Computed values

Calculations on a surface F atom (bonded to 3 Zn; 3.0 Å below the adsorbate-free surface's top heavy atom; one of 2 alike) beside reacted BCl3 (split into BCl2 (on O) and Cl (on Zn)) on fluorinated wurtzite ZnO(101̄0) (F coverage 11.9 nm⁻²) (adsorbed at a surface density of 0.75 × 10¹⁴ per cm²) with HSE06 ΔSCF on r²SCAN+rVV10 geometries (remark: its lab check passed, but had no case like this; the surface is metastable, as it has a lower form; other products may be lower) yield a binding energy E_b of the fluorine 1s level with respect to the vacuum level of the surface without adsorbates (calibrated to one measured line) of 691.11 eV.
With RPBE//rev-vdW-DF2, we obtain for Al(C2H5)(acac) adsorbed on Al/Cu-terminated θ-CuAl2(101) (acac: acetylacetonate) (remark: the same calculation in rev-vdW-DF2 missed its lab check) a formation energy relative to Al(s), CH₄(g), H₂O(g) and H₂(g) of 6.30 eV.
With r2SCAN, we obtain for grain-boundary diffusion of Ti along the Σ11 (113)[11̄0] symmetric tilt boundary of fcc Ir (remark: this method missed its lab check) an E_m of the substitutional Ti–Ir vacancy pair along [11̄0] of 1.41 eV and an E_m of the substitutional Ti–Ir vacancy pair along [332̄] of 2.51 eV.
With r²SCAN with semicore states, we obtain for a Zn atom (bonded to 4 O at 1.93 to 2.08 Å) in amorphous indium zinc oxide with an atomic In:Zn ratio of 1:1 (melt-quench model no. 7, without defects) (remark: such values missed their lab check; a learned potential made the glass) a ⁶⁷Zn C_Q of 22.1 MHz.